A neutral S monovacancy in CdHg2S2Se (space group C2) (vs. pure elements, 24 atoms/cell) was studied in mBEEF (remark: doubtful: it includes the strain energy of another functional's geometry), where its formation energy equals 1.0 eV.
LuMn2Ge2 (space group I4/mmm) was studied in hybrid DFT (HSE06), where its total magnetic moment per atom equals 1.4 μ_B/atom.
Ru2OsP12 (space group P1) was studied in B3LYP, where its median optical excitation energy equals 5.604 eV.
Within HSE03, Rb5H3Cl2 (100) (space group C2/m) (film 18.7 angstroms in thickness) is found to have a calculated Eg^dir of 2.790 eV.
Within PET-OMat-S (machine-learned potential), a neutral C interstitial in PdCu5Zn6 (space group Cmmm) (vs. pure elements, 36 atoms/cell) is found to have a formation energy of 2.6 eV.
A Zn-on-Ag substitution in RbAg2PS2Se2 (space group C2) (1 out of 8) was studied in hybrid DFT (HSE06), where its calculated largest gap near EF equals 0.997 eV, its calculated HOMO-LUMO gap equals 0.997 eV, its total magnetic moment per cell equals 1 μ_B and its largest local spin magnetic moment μ_spin equals 0.291 μ_B.
Within DFT (r2SCAN), a neutral F self-interstitial in MgV2O2F6 (space group C2) (33-site supercell) is found to have a total magnetic moment per cell of 5 μ_B and a largest local spin magnetic moment μ_spin of 0.800 μ_B.
Within DFT (PBEsol), Pb5SnS4Se2 (10-10) (space group P-3m1) (film 7.3 angstroms in thickness) is found to have a γ_surf of 0.4 J m-2.
In3Al2GaSb6 (space group P31m) was studied in DFT (r2SCAN), where its harmonic mean of the directional hole effective masses equals 0.106 mₑ, its Hill shear modulus equals 26.80 GPa, its modulus of elasticity (Hill average) equals 67.93 GPa, its ΔE_mix vs. P3m1 InGaSb2 and P3m1 InAlSb2 equals 1.240 meV per atom, its isotropic Poisson ratio (VRH) equals 0.267 and its empirically predicted hardness HV equals 4.047 GPa.
AgSn4 (space group C2/m) was studied in DFT (r2SCAN), where its unit-cell parameter a equals 9.144 Å, its b equals 9.144 Å and its cell length c equals 6.186 Å.
FeCoPd2 (100) (space group I4/mmm) (film 5.6 angstroms in thickness) was studied in hybrid DFT (HSE06) (remark: doubtful: the result may have an error that comes from the set-up or the analysis), where its largest local spin magnetic moment μ_spin equals 3.542 μ_B.
Sc8RuCu2 (110) (space group C2/m) (film 13.4 angstroms in thickness) was studied in r2SCAN+SOC, where its γ_surf equals 1.6 J m-2.
Within DFT (PBEsol), a (010)-oriented film of Sc3In2Se6 (slab thickness of about 12 Å, indexed in the ordered cell, In atoms nearest the surface replaced with Ga) is found to have a density of electronic states g(E) within roughly 0.2 eV on either side of the Fermi level of 0.309 states/eV per atom.
Ba3In2Bi4 (space group C2/m) was studied in DFT (r2SCAN), where its heat of formation equals -0.8 eV per atom.
The (110) surface of Pt3CuAl2 (space group P4/mmm) (8.0 Å film) was studied in HSE12s+SOC, where its vacuum work function equals 4.9 eV.
A Cl-on-F substitution (next to 1 Al) in Na2MgAlF7 (space group Imma) (1 out of 28) was studied in vdW-DF-cx (remark: doubtful: it includes the strain energy of another functional's geometry), where its energy of substitution equals 2.5 eV.
Within r2SCAN+SOC, a neutral Mg self-interstitial in Ba2MgP2 (space group Ibam) (vs. pure elements, 30 atoms/cell) (remark: doubtful: it includes the strain energy of another functional's geometry) is found to have a formation energy of 1.9 eV.
The (11-20) surface of Fe3CoNi3 (space group R3m) (3.7 Å film) was studied in DFT (PBEsol), where its mean distance to the closest neighbouring atom equals 2.332 Å, its slab thickness between the outermost nuclei equals 2.465 Å and its minimum interatomic distance equals 2.187 Å.
Within DFT (r2SCAN), an In-on-Cr substitution in Ba2ZrCrO6 (space group Fm-3m) (1 out of 4) is found to have an energy of substitution of 2.4 eV.
Zr2GaC (space group R3m) was studied in DFT (r2SCAN), where its density of electronic states g(E) within roughly 0.4 eV on either side of the Fermi level equals 0.375 states/eV per atom.
Neutral antisite La on the Na sublattice (site 2 of 2) in Na2LaTlI6 (space group R3) (30-site supercell) was studied in B1WC, where its calculated largest gap near EF equals 2.825 eV and its calculated HOMO-LUMO gap equals 0.796 eV.
A neutral Tl vacancy (next to 5 K, 1 Na and 6 Tl) in K8Na3Tl13 (space group R-3m) (24-atom cell) was studied in hybrid DFT (HSE06) (remark: doubtful: the average over energy may be far from the value at the Fermi level itself, and can even change the other way), where its density of electronic states g(E) within roughly 0.4 eV on either side of the Fermi level equals 0.352 states/eV per atom.
Ti3TaCoAl5 (space group P4mm) was studied in PET-OMat-S (machine-learned potential), where its lowest zone-centre optic mode frequency (negative when imaginary) equals 65.99 1/cm.
Within HSEsol, RbO4I (001) (space group I4_1/a) (film 12.9 angstroms in thickness) (remark: doubtful: it includes the strain energy of another functional's geometry) is found to have a γ_surf of 0.1 J m-2.
Within DFT (r2SCAN), an As-on-S substitution in NaBaAgSnS4 (space group I-4) (6.25% As substitution) is found to have a unit-cell parameter a of 7.136 Å, a cell length c of 8.149 Å, a mean distance between the dopant and its 3 nearest neighbours of 2.677 Å and a ΔV_atom/V_atom of 0.339 %.
Within r2SCAN+D3(BJ), scheelite ScVO4 (001) (film 10.5 angstroms in thickness) is found to have a VBM depth below vacuum of 8.1 eV.
Within DFT (r2SCAN), a neutral Au monovacancy (site 2 of 3) in Au5Ag (space group P4/mmm) (24-site supercell) is found to have a density of electronic states g(E) within roughly 0.4 eV on either side of the Fermi level of 0.289 states/eV per atom.
ordered CaAl3.5Ga0.5 (space group C222) was studied in DFT (PBEsol), where its average distance between Ga and its 4 nearest neighbours equals 2.622 Å.
Nb2AuC (space group R3m) was studied in hybrid DFT (HSE06), where its density of electronic states g(E) within roughly 0.2 eV on either side of the Fermi level equals 0.568 states/eV per atom and its average band velocity magnitude at EF equals 4.762 10⁵ m/s.
Within DFT (r2SCAN), a neutral vanadium monovacancy in ZrTi2VN4 (space group F222) (32-site supercell) is found to have a density of electronic states g(E) within roughly 0.4 eV on either side of the Fermi level of 0.361 states/eV per atom, a spin polarization ratio near the Fermi energy of -3.68 %, a total magnetic moment per cell of 1.464 μ_B and a largest local spin magnetic moment μ_spin of 1.711 μ_B.
The (10-10) surface of RhCu5 (space group R32) (5.1 Å film) was studied in DFT (PBEsol), where its density of electronic states g(E) within roughly 0.2 eV on either side of the Fermi level equals 0.647 states/eV per atom.
Within MACE-MPA-0 (machine-learned potential), Pb substituting for Cu in wurtzite-stannite Cu2ZnGeS4 (space group Pmn21) (1 in 8) is found to have an energy of substitution of 1.1 eV.